Computed values

Compound & Space group & Theory & V/N [Å³ per atom] \\
\hline
monoclinic KFeGe2O6 & C2/c, no. 15 & r2SCAN+U & 12.6 \\
K2NpPuS4 & P2/m & r2SCAN+rVV10 & 26.9 \\
Tl4La3NpS8 & R-3m & r2SCAN+rVV10 & 28.4 \\
triclinic C17H11BCl2F2N2O2 & P-1, no. 2 & r2SCAN+rVV10 & 10.4 \\
Sc2PdIn & P4/mmm & DFT-r2SCAN & 20.2 \\
orthorhombic barium chromium nitride (BaCrN3) & Cmcm, no. 63 & DFT-r2SCAN & 15.2 \\
Ag8In2Ga3 & P2/m & DFT-r2SCAN & 18.4 \\
tetragonal intermetallic Hf5Rh3 & P4/mmm, no. 123 & DFT-r2SCAN & 18.3 \\